crystal & space group & case & theory & result \\
\hline
YCoH$_6$ & R$\bar{3}$m & - & PBEsol+DMFT & maximum long-time d-shell magnetic moment in the paramagnetic phase 0.015 μ_B; largest instantaneous d-shell magnetic moment 1.229 μ_B \\
Ti$_6$Al$_3$CN$_2$ & C2/m & - & PBEsol+DMFT & maximum long-time d-shell magnetic moment in the paramagnetic phase 0.109 μ_B; largest instantaneous d-shell magnetic moment 1.555 μ_B; mass enhancement m*/m 1.190 \\
VMo & Cmmm & - & PBEsol+DMFT & maximum long-time d-shell magnetic moment in the paramagnetic phase 0.185 μ_B; largest instantaneous d-shell magnetic moment 1.863 μ_B; mass enhancement m*/m 1.208 \\
Y$_2$CoRu$_3$P$_4$ & C222 & -1% biaxial strain in the (001) plane & PBEsol+DMFT & maximum long-time d-shell magnetic moment in the paramagnetic phase 0.332 μ_B; largest instantaneous d-shell magnetic moment 1.438 μ_B; mass enhancement m*/m 1.315 \\